crystal & theory & ρ$_{mass}$ [g/cc] & number density of atoms [atoms/nm³] & mean cation co-ordination number \\
\hline
Si$_{21.7}$La$_{9.9}$Sr$_{7.9}$O$_{49}$N$_{11.5}$ glass & a learned potential & 4.114 & 68.389 & 5.416 \\